First-principles data

Task: estimate the PBEsol on HSE06 geometries result for substitutional magnesium on the aluminum site adjacent to a copper interstitial in sapphire (Al2O3) (charge -1, spin 1/2, about C3 symmetry, nucleus: Al with 3 O at 1.79 Å and 1 Cu at 2.12 Å, with the most spin) (remark: this charge is never the stable one).
Answer: ²⁷Al quadrupolar coupling constant -12.9 MHz and N↑ − N↓ in the atom's Voronoi cell 0.205 electrons

Task: estimate the transition-state theory on r2SCAN+rVV10 result for Zn/m-HfO2(-111) (single adatom, clean surface) (remark: this method missed its lab check on barriers; a lower route may have been missed).
Answer: hopping rate per path in the second easiest direction at 25 °C 6.6e+07 s⁻¹, hopping rate per path in the second easiest direction at 100 °C 8.7e+08 s⁻¹, hopping rate per path in the second easiest direction at 250 °C 1.6e+10 s⁻¹ and hopping rate per path in the second easiest direction at 400 °C 8.3e+10 s⁻¹

Task: estimate the LAK result for C_O in an amorphous-HfO2 stack with TiN(001) electrodes on both sides (2.3 Å from the electrode's outer plane at interface 1, at a site bonded to 2 Hf + 1 Ti, 8.6×10¹³ per cm²) (remark: one site in one model; includes another atom's leaving its site; includes a wider rearrangement of the stack; another form of the defect shifts it differently; only its sign was checked against measurements).
Answer: Δφ_bn (positive if EWF rises) 0.46 eV

Task: estimate the DFT-PBEsol result for the band of the bend of OH bonded to three Rh (mixed with the antisymmetric Rh-O stretch of OH bonded to three Rh; 2 modes per cell) at the reacting site after the step H2O → OH* + H* (H2O dissociates at a bond to H) on bare Rh(111) (1.0 nm² cell) (remark: such values missed their lab check in r2SCAN+rVV10; the product may have lower forms).
Answer: harmonic vibrational frequency (intensity-weighted average) 485 cm^-1

Task: estimate the HSE06 on r2SCAN geometries result for bulk BP (F-43m) in which C substitutes for 6.25% of the B (N_C = 2.7×10²¹ cm⁻³) (periodic array of neutral dopants, at the undoped r2SCAN lattice, no spin-orbit coupling) (remark: not checked against measurements; the Fermi level is uncertain).
Answer: E_F − E_CBM 0.472 eV

Q: What does r2SCAN+rVV10 give for one HF molecule in non-crystalline SiOₓ of composition x = 1.75 (Si40O70 cell) (at one cell's lowest site, centred 2.61 Å from the nearest atom of the undisturbed glass, closest contact H to O 1.67 Å, at rest) (remark: the glass is a bond-switching model)?
A: The total Bader charge of the molecule is -0.04 e, the intramolecular bond distance is 0.956 angstrom, the max. glass-atom displacement is 0.08 angstrom and the glass strain energy is 0.07 eV.

Q: What does DFT-r2SCAN give for a Zn atom (bonded to 4 O; to 3 O without the defect; 3.04 Å from the defect) at an O vacancy with one H 3.0 Å away (charge -1; as H on metal; the missing O was bonded to 1 In, 1 Ga and 1 Zn; the metals nearest to the vacant site are Zn at 1.6 Å, In at 2.0 Å, Ga at 2.5 Å, Zn at 3.1 Å and Zn at 3.5 Å) in amorphous InGaZnO4 quenched at 270 K/ps (remark: such values missed their lab check; a learned potential made the glass; it may ionize in a larger cell; metals trap two of the electrons, and in HSE06 such forms are almost never as stable as charge +1; includes a lasting rearrangement of the glass)?
A: The ⁶⁷Zn C_Q is 15.3 MHz and the EFG asymmetry parameter η is 0.82.

Q: What does HSE06 on r2SCAN geometries give for a Ga atom (bonded to 4 O; 3.04 Å from the defect) (the higher in coupling of 2 such) at an O vacancy holding two H (charge 0; as two H on metals; the missing O was bonded to 3 Ga; nearest metals Ga at 1.8 Å, Ga at 2.1 Å, Ga at 2.2 Å, Ga at 3.1 Å and Zn at 3.4 Å) in amorphous gallium-zinc oxide (5:1 Ga:Zn) (remark: such values missed their lab check; a learned potential made the glass; the sign means little, as η is near 1)?
A: The ⁷¹Ga quadrupole coupling constant (C_Q) is 17.6 MHz.

Q: What does transition-state theory on PBEsol give for a single Co adatom on Ta(110) with Mn in a quarter of its top layer (remark: not checked against measurements; the adatom is partly embedded, or the surface buckles under it; functionals disagree on its spin; the clean slab's structure differs between functionals; the added element's arrangement is assumed; the prefactor is assumed, and may be tenfold off)?
A: The rate per path of the adatom exchange mechanism with a surface-layer atom at 25 °C is 1.2e+08 s⁻¹, the rate per path of the adatom exchange mechanism with a surface-layer atom at 100 °C is 1e+09 s⁻¹, the rate per path of the adatom exchange mechanism with a surface-layer atom at 250 °C is 1.2e+10 s⁻¹ and the rate per path of the adatom exchange mechanism with a surface-layer atom at 400 °C is 4.6e+10 s⁻¹.

Task: estimate the DFT-r2SCAN result for substitutional cobalt on the magnesium site in rock-salt MgO (net spin 2 μB at charge +1 and 3 μB at charge 0, in a metastable form at charge +1) (remark: a lower electronic state was found; such barriers missed their lab check, and real ones can be far lower).
Answer: E_b,n (classical, CC diagram, q = +1 before capture) 1.67 eV, ΔE_b for e⁻ capture (Marcus), initial charge state +1 2.19 eV, classical hole capture barrier at charge 0 from the configuration coordinate diagram 0.00 eV and Marcus activation energy for hole capture by the defect in charge state 0 0.00 eV

Task: estimate the DFT-r2SCAN result for an In atom (bonded to 6 O; 3.61 Å from the defect) at interstitial H (charge -1; as H on metal; nearest metals Ga at 1.7 Å, Zn at 1.9 Å, Zn at 2.6 Å, Ga at 3.1 Å and Ga at 3.3 Å) in amorphous InGaZnO_x (In/Ga/Zn molar ratio 1/4/1) (remark: such values missed their lab check, which had only other elements; a learned potential made the glass; usually not the lowest form at this charge).
Answer: ¹¹⁵In C_Q -224 MHz and EFG asymmetry parameter η 0.57

Task: estimate the r2SCAN+rVV10 result for an AgScP2S6 monolayer isostructural with monolayer CuInP2S6 (relaxed from a polar start, dipole pointing up) (remark: not checked against measurements; it has no polar well).
Answer: shortest Ag–S bond length for 6-coordinate Ag 2.78 angstrom, max. Ag-S distance (Ag CN = 6) 2.79 angstrom, shortest Sc–S bond length for 6-coordinate Sc 2.60 angstrom and max. Sc-S distance (Sc CN = 6) 2.61 angstrom

Task: estimate the HSE06 band edges on the r2SCAN+rVV10 line-up result for a thin-film GaN(0001) capacitor (wurtzite phase, SrO-terminated SrVO3(001) electrodes, short-circuited) (8 cation planes thick, cubic perovskite SrVO3 strained to fit the film, abrupt single-domain model) (remark: this method missed its lab check; an electrode reconstructed; sensitive to spin; carriers spilled into the film in r2SCAN+rVV10, so barriers and fields reflect a pinned band edge, not the interface; in GaN, electron barriers came out too high and hole barriers too low).
Answer: electron Schottky barrier height with polarization pointing away from the interface 2.98 eV, Φ_n (P pointing toward the interface) -0.02 eV, Φ_p (P pointing away from the interface) 0.26 eV and hole SBH at the interface on the head side of the polarization vector 3.26 eV

Task: estimate the DFT (LDA) result for AP-bilayer InS of the GaSe type in AbbA BaaB stacking (sites lettered from the bottom, anions in capitals) (remark: not checked against measurements).
Answer: valence band edge referenced to the upper vacuum level -6.269 eV and conduction-band minimum (CBM) measured from the upper-surface vacuum level -4.825 eV

Task: estimate the RPBE on rescaled r2SCAN geometries result for a suspended (110)-oriented film, 1.78 nm in thickness, of cubic ZrN [Fm-3m] (11 atomic layers) (remark: not checked against measurements).
Answer: formation energy per atom relative to the parent bulk crystal at 0 K 0.201 eV/atom and excess energy per unit nominal surface area at 0 K 2.36 J/m^2

Q: What does DFT-PBEsol give for Re diffusion along the Σ7 (21-30)[0001] symmetric tilt grain boundary in hcp Ru (remark: the same calculation in r2SCAN missed its lab check; may depend on the cell's width)?
A: The rhenium interstitial or interstitialcy migration barrier in the [4-510] direction is 3.83 eV.

Task: estimate the B3LYP-D4/C-PCM with no outer waters result for aqueous [Cu(NO3)3]²⁻ (distorted trigonal planar, singlet, ligand bound by 3 O; ligand, in any protonation state: nitrate).
Answer: highest vibrational wavenumber in the harmonic approximation 1450 cm^-1

Task: estimate the r2SCAN ΔSCF on HSE06 geometries result for a Si atom (bonded to 1 O at 1.65 Å and 3 Si at 2.33 to 2.38 Å; bonded to the added O; 0.8 Å into the Si from the interface) at interstitial O (charge 0; 0.7 Å into the Si from the interface) in a stack of SiO2 on Si(110) (remark: atoms' shifts narrowly missed their lab check; one small model of the interface; the frozen core made Si's shifts 12% too large in test molecules).
Answer: ΔE_B(Si 2p) relative to the same atom in the defect-free system 0.77 eV

Q: What does harmonic transition-state theory on RPBE//rev-vdW-DF2 give for the fragmentation of surface-bound SiH3SiH2 into surface-bound SiH3 and SiH2 on silicon-terminated Mo3Si(110) with 14.8 predeposited silicon atoms per square nanometer (1.35 nm² cell) (remark: the layer has a lower arrangement that the search missed)?
A: The log10 k_fwd (s⁻¹) at 200 °C is 2.1, the log10 k_fwd (s⁻¹) at 300 °C is 3.9 and the log10 k_fwd (s⁻¹) at 400 °C is 5.1.

Q: What does RPBE//r2SCAN+rVV10 give for the etch step (*N)2SiF2 + HF(g) + H2O(g) → (*N)SiF3 + *NH + H2O(g) (HF breaking the Si-N back bond, with H2O as the proton's relay; once the site has reacted with 1 HF; the site also has a dative bond to *NH2) on β-Si3N4(0001) slab capped with 6.0 OH/nm² and 6.0 NH/nm² (1.50 nm² cell) (remark: not checked against measurements; a better way to the gas may need less; the surface is metastable, as it has a lower form)?
A: The desorption energy of the gas-phase product is 0.19 eV.

Q: What does DFT-HSE06 give for a carbon vacancy close to the interface between an Al2O3 overlayer and 4H-SiC(0001) (1.4 Å into the 4H-SiC from interface 1, the Si face, (0001), of 4H-SiC against Al2O3, at a site bonded to 4 Si) (remark: one site in one model; the defect moves or rebonds away from this site)?
A: The net spin magnetic moment in charge state +1 is 1 Bohr magnetons, the nearest Si–Si spacing across the vacancy for q = +1 is 3.08 angstrom and the Hirshfeld spin on the main spin-bearing atom, Si, q = +1 is 0.47 Bohr magnetons.

Task: estimate the harmonic transition-state theory on rev-vdW-DF2 result for the reaction Cu(hfac)(cod)* → Cu(hfac)* + cod* on Al-terminated θ-CuAl2(001) precovered with 1.6 CH3CH(CH2)CH3 per nm² (1.83 nm² cell, cod: 1,5-cyclooctadiene, hfac: hexafluoroacetylacetonate) (remark: this method missed its lab check on clean surfaces' barriers; the surface itself rearranges; an adsorbed state may be short-lived; it may split as it lands; the layer has a lower arrangement that the search missed; the saddle has no imaginary mode on a rigid slab; the layer rearranges into a lower form than its reference; may be too fast, as any rise to the separated fragments isn't counted; further bonds break past the saddle).
Answer: log10 k_fwd (s⁻¹) at 200 °C 1.7, log10 k_fwd (s⁻¹) at 300 °C 3.7 and log10 k_fwd (s⁻¹) at 400 °C 5.2

Task: estimate the r2SCAN with HSE06 band edges result for Ce on Hf's site in HfZrO4 [Cmmm] (remark: less sure for a partly filled d or f shell; the host's gap may be too narrow; not checked against measurements).
Answer: E(0/−1) - E_VBM 3.55 eV and E_CBM - E(0/−1) 1.75 eV

Q: What does r2SCAN+rVV10//rev-vdW-DF2 give for HN(CH3)2 adsorbed on Al-terminated γ-TiAl(110) precovered with 17.5 Al per nm² (1.37 nm² cell) (remark: the same calculation in rev-vdW-DF2 missed its lab check on clean surfaces; the slab's lower magnetic state isn't used)?
A: The adsorbate binding energy (negative = attractive) is -1.23 eV and the change in adsorption energy relative to the clean surface (positive = weaker binding) is 0.03 eV.